rev-vdW-DF2 predicts that the cyclic surface species cyclo[C(CH2CH3)CH2CH2CHCH] on the mixed cobalt/silicon-terminated CoSi2(110) face (remark: this method missed its lab check) has an energy of formation from CH4(g) and H2(g) of 5.30 eV.
optB88-vdW//rev-vdW-DF2 gives CH2C(C)CH adsorbed on Si-terminated t-MoSi2(112) (remark: the same calculation in rev-vdW-DF2 missed its lab check; the surface itself rearranges) an energy of formation from CH4(g) and H2(g) of 4.13 eV.
optB88-vdW//rev-vdW-DF2 gives SiH2Br adsorbed on Si-terminated TaSi2(10-12) (remark: the same calculation in rev-vdW-DF2 missed its lab check) an E_f [SiH4(g)/HBr(g)/H2(g) reference] of -1.63 eV.
r2SCAN+rVV10//rev-vdW-DF2 gives RuO(OH)/Ru(10-11) (remark: the same calculation in rev-vdW-DF2 missed its lab check) a formation energy, ΔE_form, using solid Ru, H2O gas and H2 gas as references of -0.68 eV.
HISS gives silicon interstitial close to the SiO2/Si3N4 interface (6.6 Å into the amorphous Si3N4 from interface 2, bonded to 4 N at charge +4, bonded to 1 H + 2 N + 1 Si at charge -2, Fermi level at the VBM of amorphous Si3N4, against Si) (remark: one site in one model; the defect moves or rebonds away from this site; not checked against measurements) a formation energy of the defect with charge q = 0 of 0.16 eV.
hybrid DFT (HSE06) gives O interstitial near the amorphous Al2O3/amorphous InGaZn4O7 interface (0.3 Å into the amorphous Al2O3 from interface 2, bonded to 1 Al + 1 O at charge 0, bonded to 2 Al + 1 Ga at charge -2, Fermi level at the VBM of amorphous InGaZn4O7, against O2 molecules) (remark: one site in one model; not checked against measurements) a formation energy of the defect with charge q = 0 of 0.67 eV.
DFT (r2SCAN) predicts that Si on Hf's site near the interface of HfO2 on Si(001) (4.1 Å into the amorphous HfO2 from interface 2, the lower (001) face of Si against HfO2, at a site bonded to 7 O, Fermi level at the VBM of Si, against Si and hcp Hf) (remark: one site in one model; not converged with the cell's size; not checked against measurements) has a formation energy of the defect with charge q = 0 of 3.61 eV.
optB88-vdW//rev-vdW-DF2 predicts that Sc(CH3)Br2 adsorbed on the Al/Sc-terminated Al3Sc(111) surface (remark: the same calculation in rev-vdW-DF2 missed its lab check) has a formation energy w.r.t. Sc(s) + HBr(g) + CH4(g) + H2(g) of -5.14 eV.
optB88-vdW//rev-vdW-DF2 gives atomic H adsorbed on Al/Ni-terminated NiAl(110) precovered with 3.7 (Cp) per nm² (1.64 nm² surface supercell) (remark: the same calculation in rev-vdW-DF2 missed its lab check on clean surfaces) a formation energy with H2(g) as the reference state of -0.22 eV.
HSE06 (relaxed in HSE06) gives amorphous indium gallium oxide (In:Ga = 1:2 in atomic ratio) with interstitial fluorine (site of a twofold-coordinated fluoride anion at charge -1, F–Ga and F–In distances of 1.95 and 2.11 Å respectively, Fermi energy at the conduction band edge, with respect to ½F2) (remark: a learned potential made the glass; not checked against measurements; one site in one model) a formation energy at charge -1 of -3.66 eV.
HSE06 (relaxed in HSE06) predicts that O interstitial defect in amorphous InGaZnO4, cooling rate = 270 K/ps (at a site where it rests at charge 0 as a peroxide ion, with O bonded to In at 2.16 Å, In at 2.19 Å, Zn at 2.37 Å, and O bonded to Zn at 1.96 Å, Zn at 2.06 Å, Fermi level at the conduction band minimum, against ½O2) (remark: a learned potential made the glass; not checked against measurements, and a related check on crystals missed; one site in one model; a lower form of another sort isn't counted) has a formation energy at charge -1 of 0.27 eV.
RPBE//rev-vdW-DF2 gives H adatom on Mo(110) precovered with 9.1 O atoms per nm² (1.75 nm² surface supercell) (remark: the same calculation in rev-vdW-DF2 missed its lab check on clean surfaces) a formation energy with H2(g) as the reference state of -0.40 eV.
hybrid DFT (HSE06) predicts that Cl interstitial in amorphous In-Ga-Zn-O (In:Ga:Zn = 1:3:6) (site optimized at q = -1 to chloride, Cl bound to Ga, Zn and Zn neighbors at 2.49, 2.53 and 2.70 Å respectively, ε_F at the CBM, Cl chemical potential from ½Cl2) (remark: a learned potential made the glass; not checked against measurements; one site in one model) has a formation energy at charge -1 of -0.96 eV.
optB88-vdW//rev-vdW-DF2 predicts that Al(iPr-amd)(CH3) adsorbed on Co(0001) (iPr-amd: N,N'-diisopropylacetamidinate) (remark: the same calculation in rev-vdW-DF2 missed its lab check) has a formation energy w.r.t. Al(s) + CH4(g) + NH3(g) + H2(g) of 4.13 eV.
r2SCAN+rVV10//rev-vdW-DF2 gives IrO(EtCp) adsorbed on Ir(111) (remark: the same calculation in rev-vdW-DF2 missed its lab check) a formation energy w.r.t. Ir(s) + CH4(g) + H2O(g) + H2(g) of 7.18 eV.
r2SCAN+rVV10//rev-vdW-DF2 predicts that CH2N(C)CHC adsorbed on Ni-terminated δ-Ni2Si(100) (axes b < a < c) (remark: the same calculation in rev-vdW-DF2 missed its lab check) has an E_f [CH4(g)/NH3(g)/H2(g) reference] of 7.72 eV.